{"formula": "gaseous Al(EtCp)⁺", "case": "doublet, cation of: (ethylcyclopentadienyl)aluminium", "xc": "ωB97X-D3(BJ)", "Hirshfeld charge on the Al atom [e]": 0.60, "Hirshfeld charge on the ethylcyclopentadienyl ligand [e]": 0.40, "Hirshfeld spin population on the Al atom": 0.86, "Hirshfeld spin population on the ethylcyclopentadienyl ligand": 0.14}
{"formula": "gaseous AlH(OH)", "case": "name: hydrido(hydroxo)aluminium", "xc": "ωB97X-D3(BJ)", "Hirshfeld charge on the Al atom [e]": 0.39, "Hirshfeld charge on the lone H on the central Al [e]": -0.14, "Hirshfeld charge on the hydroxo ligand [e]": -0.24, "Hirshfeld spin population on the Al atom": 0.80, "Hirshfeld spin population on the lone H on the central Al": 0.13, "Hirshfeld spin population on the hydroxo ligand": 0.08}
{"formula": "gaseous AlCl2(OSiMe3)⁺", "case": "doublet, cation of: dichloro(trimethylsiloxo)aluminium", "xc": "ωB97X-D3(BJ)", "Hirshfeld charge on the Al atom [e]": 0.66, "least positive Hirshfeld charge on one Cl atom [e]": -0.15, "most positive Hirshfeld charge on one Cl atom [e]": -0.13, "Hirshfeld charge on the trimethylsiloxo ligand [e]": 0.62, "Hirshfeld spin population on the Al atom": 0.00, "Hirshfeld spin population on each Cl atom": 0.00}
{"formula": "gaseous Al(O2CH)2", "case": "name: bis(formato)aluminium", "xc": "ωB97X-D3(BJ)", "Hirshfeld charge on the Al atom [e]": 0.41, "Hirshfeld charge on each formato ligand [e]": -0.20, "Hirshfeld spin population on the Al atom": 0.81, "Hirshfeld spin population on each formato ligand": 0.10}
{"formula": "gaseous AlCp", "case": "name: (cyclopentadienyl)aluminium", "xc": "ωB97X-D3(BJ)", "Hirshfeld charge on the Al atom [e]": 0.13, "Hirshfeld charge on the cyclopentadienyl ligand [e]": -0.14}
{"formula": "gaseous AlMe2(NHtBu)", "case": "name: (tert-butylamido)dimethylaluminium", "xc": "ωB97X-D3(BJ)", "Hirshfeld charge on the Al atom [e]": 0.56, "Hirshfeld charge on each methyl ligand [e]": -0.19, "Hirshfeld charge on the tert-butylamido ligand [e]": -0.17}
{"formula": "gaseous Al(NEt2)3⁺", "case": "doublet, cation of: tris(diethylamido)aluminium", "xc": "ωB97X-D3(BJ)", "Hirshfeld charge on the Al atom [e]": 0.57, "least positive Hirshfeld charge on one diethylamido ligand [e]": -0.05, "most positive Hirshfeld charge on one diethylamido ligand [e]": 0.54, "Hirshfeld spin population on the Al atom": 0.03, "lowest Hirshfeld spin population on one diethylamido ligand": 0.01, "highest Hirshfeld spin population on one diethylamido ligand": 0.94}
{"formula": "gaseous AlCl(NH3)⁻", "case": "doublet, in loosely held pieces, anion of: amminechloroaluminium", "xc": "ωB97X-D3(BJ)", "remark": "the ion is at best metastable", "Hirshfeld charge on the Al atom [e]": -0.51, "Hirshfeld charge on the Cl atom [e]": -0.43, "Hirshfeld spin population on the Al atom": 0.89, "Hirshfeld spin population on the Cl atom": 0.07}